DFT results

At the r2SCAN+rVV10 level, NaMgAl13Te20 (No. 1) shows a magnetic moment per atom of 0.00 μB/atom.
At the DFT (r2SCAN) level, PbLu2S4 (Pnma) shows a magnetic moment per atom of 0.00 μB/atom.
At the DFT (r2SCAN) level, Mg2Zn3TeS4 (No. 1) shows a magnetic moment per atom of 0.00 μB/atom.
According to r2SCAN+rVV10, stannic pyrophosphate (SnP2O7) (No. 176) has a magnetic moment per atom of 0.00 μB/atom.
At the hybrid DFT (HSE06) level, cation-ordered wurtzite Zn3WN4 shows a magnetic moment per atom of 0.00 μB/atom.
At the hybrid DFT (HSE06) level, BiTa3O9 (No. 11) shows a magnetic moment per atom of 0.00 μB/atom.
At the DFT (r2SCAN) level, Cu5Sc3In2O10 (No. 2) shows a magnetic moment per atom of 0.00 μB/atom.
At the DFT (r2SCAN) level, CuTiS2 (No. 160) (remark: the magnetic order is undecided) shows a magnetic moment per atom of 0.06 μB/atom.